{"compound": "ScHfRhCo(110) surface", "space_group": "F4̄3m", "system": "6.7 Å thick film", "method": "HISS", "net magnetic moment [μB/atom]": 0.10}